Task: estimate the DFT-LDA result for a 2D sheet of indium(I) iodide (Cmcm, No. 63) (3 layers).
Answer: ionization potential 4.93 eV

Q: What does DFT (PBEsol) give for a C_B center in Ru7B3 (P6_3mc, No. 186) (8.33% C)?
A: The density of states within about 0.4 eV of the Fermi level is 0.852 states/eV per atom.